Calculated properties

Crystal  Space group  System  Method  Remark  Result
Cl interstitial in amorphous Ga-Zn-O (Ga:Zn = 5:1)  -  EF = E_CBM, with respect to ½Cl₂, site geometry at charge -1: chloride ion, d(Cl–Ga) = 2.42 Å, d(Cl–Zn) = 2.52 Å  HISS  a learned potential made the glass; not checked against measurements; one site in one model  E_form, charge state -1 -1.29 eV
amorphous Al₂O₃ capacitor with Mo(110) electrodes and 6.2 excess O atoms per nm²  -  O atom (bonded to 3 Al at 1.76 to 2.03 Å; 2.7 Å from the defect's centre; 5.3 Å into the amorphous Al2O3 from the electrode's outer plane) at interstitial O (3.5 Å into the amorphous Al2O3 from the electrode's outer plane) in a stack  PBEsol ΔSCF on r2SCAN geometries  atoms' shifts narrowly missed their lab check; one small model of the interface; the stack has a lower, rebuilt form; includes a wider rearrangement of the stack; the oxide's binding energies are probably too high  Fermi-level-referenced O 1s binding energy (calibrated with one measured line) 531.68 eV
ZrB₂  P6/mmm, No. 191  1/3[112̄0](0001) slip, glide plane in the 1.78 Å interlayer gap  PBEsol on r2SCAN geometries  not checked against measurements  unstable stacking energy, atoms relaxed only perpendicular to the fault plane 3585 mJ/m²
single Rh adatom on clean α-MoO₃(010)  -  non-reacted adsorption configuration  rev-vdW-DF2  the same calculation in r2SCAN+rVV10 missed its lab check  energy released on adsorbing a free atom from vacuum (positive if exothermic) 3.76 eV
β-Ga₂O₃  C2/m, No. 12  tin replacing gallium neighboring a vacancy on the gallium sublattice, ground-state configuration in each charge state  hybrid DFT (HSE06)  its two charges lie on unlike sites or axes; not checked against measurements  trap level Et − Ev (0/-2) 1.75 eV; dε(0/-2)/dP, referenced to the VBM 16 meV/GPa; linear pressure coefficient of E_CBM − ε(0/-2) 30 meV/GPa
atomic F adsorbed on bare tetragonal SrTiO3(001), TiO2-ended  -  coverage of 0.83 nm⁻²  rev-vdW-DF2//r2SCAN+rVV10  not checked against measurements; a self-trapped state could be lower; the gap nearly closes, so it's sensitive to the cell and method; the real surface's reconstruction is left out  E_ads (negative for stable adsorption) -3.81 eV; adsorption energy relative to ½ F₂ -2.63 eV
the aqueous cleavage of the Nb-N bond of NbO(OH)2-NHNbO(OH)2 (a cluster model of the oxidised surface of a nitride of Nb) by OH⁻  -  3 further explicit waters, etchant at 1 mol/L, hydrolysis  ωB97M-V/C-PCM//B3LYP-D4  this method missed its lab check; the change with temperature is unreliable; the metal has fewer neighbors than in many solids, so may react far more easily than its film; the metal may hold too few waters; ωB97M-V's barriers on metals are below measured ones; forms with a further bridge, which can be much lower, were left out  log10 of the per-bond transition state theory rate in s⁻¹ at 80 °C in 1 M etchant 3.8
Al₃Ti  I4/mmm, No. 139  titanium interstitial, D0₂₂ phase  r2SCAN + transition-state theory with r2SCAN vibrations  this method missed its lab check on diffusion in compounds; its lowest form is Ti on Al's site plus Al interstitial; uses lower magnetic states in which it wasn't relaxed  log₁₀(Dd / cm² s⁻¹) of the defect itself at 300 °C, perpendicular to the c axis -19.1
HfZrO₄  Pc, No. 7  aluminum replacing hafnium neighboring a vacancy on the oxygen sublattice, polar orthorhombic phase, Hf and Zr in alternate (001) planes, charge +2, spin 1/2, on the O site with 2 Hf and 2 Zr at a mean 2.19 Å, about C1 symmetry, nucleus: Zr with 6 O at 2.01 to 2.23 Å, 3.22 Å from the atom with the most spin  hybrid DFT (HSE06)  -  CQ(⁹¹Zr) -64.1 MHz; η 0.51; N↑ − N↓ in the atom's Voronoi cell -0.005 electrons; s-projected spin magnetization within the atom's PAW sphere -0.001 electrons; d-projected spin magnetization within the atom's PAW sphere -0.003 electrons
a-InGaZnO₄ at a low density of 5.24 g/cm³  -  O atom (neighbours Ga at 1.78 Å (which has 4 O), Zn at 1.97 Å (4 O), Zn at 1.97 Å (3 O); 2.96 Å from the defect) at an O vacancy holding two H (charge 0; as two H on metals; the missing O was bonded to 2 Ga and 1 Zn; nearest metals Zn at 1.7 Å, Ga at 2.0 Å, Ga at 2.7 Å, Zn at 2.8 Å and Zn at 3.5 Å)  HSE06 on r2SCAN geometries  such values missed their lab check; a learned potential made the glass; includes a lasting rearrangement of the glass; the sign means little, as η is near 1  oxygen-17 quadrupolar coupling C_Q 4.68 MHz; quadrupole asymmetry parameter η 0.94
Ge-I  -  cobalt substitutional, total spin moment of 1 μB in the 0 charge state and 2 μB in the -1 charge state  DD-r2SCAN  may be a broken-symmetry spin state; depends on the cell's size; such values missed their lab check  PL band width W(0 K) for electron capture by the 0 state 0.05 eV; emission linewidth at 0 K for hole capture by the -1 charge state 0.03 eV
bond cleavage in cyclo[C(CCO)CCHCHCH]* yielding cyclo[C(C)CCHCHCH]* and CO* on the Rh(211) slab  -  -  rev-vdW-DF2  -  stretched C–C distance of the dissociating bond in the transition state 1.85 angstrom; ν‡ (magnitude of the imaginary frequency, fixed slab) 426 cm-1; net adsorbate charge at the transition state from Bader analysis -0.88 e; ZPE difference between transition state and initial state -0.05 eV
gas-phase negative ion formation via e⁻ + NbOBr → NbBr + O⁻  -  -  r2SCAN-D4//ωB97X-D3(BJ)  not checked against measurements  thermochemical onset at 0 K 6.04 eV
amorphous In-Ga-Zn oxide (In:Ga:Zn = 2:1:1)  -  O atom (bonded to 2 In, 1 Ga and 1 Zn; 2.94 Å from the defect) at an O vacancy (charge 0; the missing O was bonded to 1 In, 1 Ga and 1 Zn; nearest metals Ga at 1.4 Å, In at 1.8 Å, Zn at 2.0 Å, In at 3.6 Å and In at 3.8 Å)  DFT (r2SCAN)  such values missed their lab check; a learned potential made the glass  oxygen-17 quadrupolar coupling C_Q 0.94 MHz; quadrupole asymmetry parameter η 0.83
monoclinic P21/c Hf₀.₅Zr₀.₅O₂ co-doped with Y (6.25%) and Ta (6.25%) on the cation sublattice  -  cell and ions relaxed to zero stress, single Hf₁₄Zr₁₄Y₂Ta₂O₆₄ SQS cell  r2SCAN+rVV10  -  Y effective coordination number 6.7; average length of bonds to Y 2.249 angstrom; Hf effective coordination number 6.7; average length of bonds to Hf 2.128 angstrom; Zr effective coordination number 6.7; average length of bonds to Zr 2.141 angstrom
4H-SiC  P63mc  As on Si's site next to interstitial C, 4H polytype, charge 0, spin 1/2, on the hexagonal site of Si, about Cs symmetry, nucleus: C with 4 Si at 1.85 to 1.89 Å, 3.72 Å from the atom with the most spin, mean of 2 alike  PBEsol on HSE06 geometries  -  A_iso(¹³C) 25.4 MHz; dipolar ¹³C hyperfine coupling constant T (A∥ = a_iso + 2T) 2.43 MHz; N↑ − N↓ in the atom's Voronoi cell 0.026 electrons
gaseous NiCl2(PH3)  -  name: dichloro(phosphine)nickel  r2SCAN-D4//ωB97X-D3(BJ)  the singlet is spin-contaminated, so the true gap may differ much  electronic energy difference (singlet minus triplet) 0.17 eV
CH₃C(CH₃)O adsorbed on the Si/Ti termination of Ti₅Si₃(0001)  -  -  r2SCAN+rVV10//rev-vdW-DF2  the same calculation in rev-vdW-DF2 missed its lab check; run without spin, with rev-vdW-DF2's change with spin added; the program warned about an electronic state  adsorption energy (negative values indicate binding) -2.88 eV; formation energy relative to CH₄(g), H₂O(g) and H₂(g) 0.35 eV
monolayer MoSe₂ with an adsorbed Ru_4 cluster  -  most favorable stacked or standing-up configuration  r2SCAN+rVV10  -  closest Ru···Ru contact within the cluster 2.42 angstrom; distance to the nearest surface Se atom 2.32 angstrom; qB(cluster) 0.43 e; net Hirshfeld spin moment of the cluster 1.5 Bohr magnetons; adhesion energy relative to the free cluster frozen in its supported geometry (positive = bound) 4.43 eV
bare W(110) surface  -  reaction Si(nBu)(OH)3 → C4H11O3Si* + H* (by C-H scission; Si(nBu)(OH)3 = butyltrihydroxysilane), 1.13 nm² surface unit cell, gas-phase pressure of 10 Pa  transition-state theory on rev-vdW-DF2//r2SCAN+rVV10  this method missed its lab check on sticking probabilities; crowded by its periodic images; the adsorbed molecule has a nearly broken bond; with estimated vibrations  decadic logarithm of the rate coefficient in s⁻¹ for reaction out of the adsorbed state at 250 °C 6.1
α-cristobalite SiO₂(101) surface with 4.9 single silanol groups per nm²  -  band of the C-H stretch of CH2 bonded to C and N (the higher in wavenumber of 2 such; one mode per cell) at the reacting site after the step O-H* + Hf(NEtMe)4 → O-Hf(NEtMe)3* + HNEtMe, 1.6 nm² surface cell  rev-vdW-DF2  not checked against measurements; the product may have lower forms  absolute IR intensity A per cell (E-field perpendicular to the surface) 3.1 km/mol
TS of the addition reaction MoO₂F₂(g) + SiH₂Cl₂(g) → MoO(SiH₂ClO)ClF₂(g)  -  singlet reaction channel  ωB97X-D3(BJ)  -  length of the Si-Cl bond being cleaved 2.37 angstrom; bond order (Mayer) of the Si–Cl bond undergoing cleavage 0.57; distance between the Mo and Cl atoms of the bond being made 2.47 angstrom; Mayer's bond order for the nascent molybdenum-chlorine bond 0.67; distance between the Si and O atoms of the bond being made 1.84 angstrom; Mayer's bond order for the nascent silicon-oxygen bond 0.64
V_O with 2 added H near the a-HfO₂/a-InGa₃Zn₂O₈ interface  -  z = 0.2 Å into amorphous HfO₂, with z = 0 at interface 1  hybrid DFT (HSE06)  one site in one model; includes a wider rearrangement of the stack; a lower structure may be missing; the passivant doesn't stay bonded at the defect; not checked against measurements  energy change on passivation, atoms exchanged with H₂ molecules, Fermi level at midgap of amorphous InGa₃Zn₂O₈ (negative if exothermic) -3.58 eV
gaseous MoCl4(OH)  -  name: tetrachloro(hydroxo)molybdenum  ωB97X-D3(BJ)  -  shortest Mo–Cl bond length (central atom to ligand) 2.221 angstrom; longest Mo–Cl distance from the central atom to a ligand 2.319 angstrom; distance between the molybdenum and oxygen atoms 1.824 angstrom; smallest angle between two Mo–Cl bonds at the same Mo atom 90 °; largest Cl–Mo–Cl bond angle 176 °; θ_min(Cl–Mo–O) 87 °
gaseous GeCl3(dmae)  -  name: trichloro(2-dimethylaminoethoxy)germane  B2GP-PLYP-D3(BJ)//ωB97X-D3(BJ)  not checked against measurements  vertical ionization energy 10.26 eV; IP_ad (cation rearranges during geometry optimization) 7.82 eV; adiabatic electron affinity (AEA) for forming the rearranged anion 1.42 eV; VDE of the anion after isomerisation 2.98 eV
a-TiO₂ (4.1 OH/nm²)  -  reaction O-H* + Ru(EtCp)(dmpd) → O-Ru(EtCp)* + Hdmpd (Ru(EtCp)(dmpd) = (2,4-dimethylpentadienyl)(ethylcyclopentadienyl)ruthenium), 1.46 nm² surface unit cell, gas-phase pressure of 10 Pa  transition-state theory on rev-vdW-DF2//r2SCAN+rVV10  not checked against measurements; one patch of a glass that a learned potential made  Arrhenius activation energy for desorption of the gaseous product at 250 °C 1.65 eV; decadic logarithm of the rate constant for release of the gaseous product from the surface in s⁻¹ at 250 °C 4.5
BN  F4̄3m, No. 216  antiphase boundary with (110) as its boundary plane, offset in-plane from the ideal structure, free-electron density ne = 2×10²⁰/cm³  HSE06 on r2SCAN geometries  not checked against measurements; the cell has little or no gap  planar fault energy 6111 mJ/m²
cyclo[CH(O)CH₂CH₂CHCHCH]* + * → cyclo[CCH(O)CH₂CH₂CHCH]* + H* over Ru(101̄1)  -  -  optB88-vdW//rev-vdW-DF2  the same calculation in rev-vdW-DF2 missed its lab check  forward activation barrier from the adsorbed reactant 0.42 eV
a-In-Zn-O (cation ratio In:Zn = 1:5)  -  In atom (bonded to 5 O and 1 H; to 5 O without the defect; 2.07 Å from the defect) at interstitial H (charge -1; as H on metal; nearest metals Zn at 1.6 Å, In at 2.1 Å, Zn at 2.6 Å, Zn at 3.2 Å and Zn at 3.2 Å)  LAK on r2SCAN geometries  such values missed their lab check, which had only other elements; a learned potential made the glass; usually not the lowest form at this charge  QCC C_Q for In-115 -116 MHz
oxygen vacancy with incorporated chlorine near the interface between amorphous Al₂O₃ and the amorphous InGaZnO₄ beneath it  -  z = 0.2 Å into amorphous InGaZnO₄, with z = 0 at interface 1  HISS  one site in one model; not checked against measurements  E_bind of Cl (isolated-atom reference, positive = stable against loss of the atom), same charge +1 with and without the atom 3.65 eV; binding energy with respect to atomic Cl (positive = exothermic binding) at EF = EC of amorphous InGaZnO₄ 2.80 eV
product complex for the gas-phase silylation reaction MoBr₄ + Si₂H₆ → Mo(SiH₃)Br₃ + SiH₃Br  -  triplet electronic state  r2SCAN-D4//ωB97X-D3(BJ)  not checked against measurements  enthalpy relative to the separated reactants at 298 K 3.6 kJ mol⁻¹
AlB₂  P6/mmm, No. 191  cell and coordinates from the r²SCAN meta-GGA  LAK + Boltzmann transport with a constant mean free path  not checked against measurements  transverse orbital magnetoresistance Δρ/ρ at Bλ = 100 T nm (averaged over three axes) 0.20 %; transverse orbital magnetoresistance Δρ/ρ at Bλ = 1000 T nm (averaged over three axes) 7.8 %; longitudinal orbital MR ratio [ρ(B) − ρ(0)]/ρ(0) at Bℓ = 100 T nm, three-axis mean 0.050 %; longitudinal orbital MR ratio [ρ(B) − ρ(0)]/ρ(0) at Bℓ = 1000 T nm, three-axis mean 2.5 %